compound & space group & case & method & remark & result \\
\hline
B$_2$LaNRh$_2$ & I4/mmm & substitutional O impurity at the N site (ON), 1 in 5 & MS-PBEl & - & density of states within about 0.4 eV of the Fermi energy 0.179 states/eV per atom \\
(010) As$_3$CoMn$_3$Ru$_2$ surface & Amm2 & 22.0 Å film & GGA-PBEsol & - & surface energy per unit area 1.90 J m⁻² \\
TiCr3C2Si2 & P3m1 & Ge substituting for C (next to 3 Cr and 3 Ti), 1 in 8 & GGA-PBEsol & - & ΔE$_{sub}$ 3.93 eV \\
CoRu$_5$Ta$_4$ & C2/m & - & r²SCAN & - & mean nearest-neighbour (NN) distance of tantalum for a coordination number of 8 2.679 Å \\
NbSeTe$_5$Ti$_2$ & Cm & - & rVV10 & - & E$_{form}$ -0.60 eV atom⁻¹ \\
MgTaRuIr & F-43m & neutral Ta-on-Ru antisite, 32-atom cell, from the pure elements & r2SCAN+D3(BJ) & - & formation energy 2.67 eV \\
silver antimony sulfide & P2/c & - & r²SCAN & - & direction-averaged hole mass m$_h$ (harmonic mean) 0.471 mₑ \\
SnTe$_4$Zr & Cmc2$_1$ & nanosheet, 1 layer & HSE06+D3(BJ) & - & calculated minimum vertical band gap 1.368 eV \\
Hf$_2$InZn$_3$ & Fmmm & neutral Zn monovacancy (VZn) (next to 6 Hf, 1 In and 4 Zn), 36-atom cell, from the pure elements & r²SCAN & - & formation energy 1.83 eV \\
zinc gallate spinel & - & substitutional Zr impurity at the Zn site (ZrZn), 1 in 8 & r²SCAN & - & unit cell dimension a 8.416 Å; mean dopant–neighbour distance over the 4 closest atoms 1.975 Å; per-atom volume change ΔV/V$_0$ 3.193 % \\
In$_3$N$_8$Sc$_5$ & Pmmm & neutral Sc monovacancy (VSc) (site 2 of 2), 32-atom cell, from the pure elements & rMS-RPBEl & doubtful: it includes the strain energy of another functional's geometry & formation energy 8.87 eV \\
PbSiSr & Pnma & - & r²SCAN & - & density of states within about 0.4 eV of the Fermi energy 0.490 states/eV per atom \\
cesium tetrafluoroantimonate(III) & C2 & substitutional Cl impurity at the F site (ClF) (1-fold site), 1 in 16 & r²SCAN & - & unit cell dimension a 8.266 Å; lattice parameter b 5.102 Å; unit-cell parameter c 6.963 Å; mean shortest interatomic distance from the doping site 2.462 Å; per-atom volume change ΔV/V$_0$ 4.134 % \\
AgInMg$_{14}$ & P4/mmm & neutral N in an interstitial position ($\mathrm{N_{i}}$), 32-atom cell, from the pure elements & WC & doubtful: it includes the strain energy of another functional's geometry & formation energy -1.97 eV \\
BaNPd & P4$_2$/mmc & neutral N monovacancy (VN), 24-atom cell & mBEEF & - & density of states within about 0.4 eV of the Fermi energy 0.514 states/eV per atom \\
MoNi$_5$Pt$_6$ & Cmmm & substitutional Fe impurity at the Pt site (FePt) (next to 2 Mo, 6 Ni and 4 Pt), 1 in 18 & r²SCAN & - & density of states within about 0.4 eV of the Fermi energy 0.912 states/eV per atom; DOS spin polarization near E$_F$ -42.89 %; net μ$_{spin}$ per cell 14.88 μB; highest spin moment of any atom 3.172 μB \\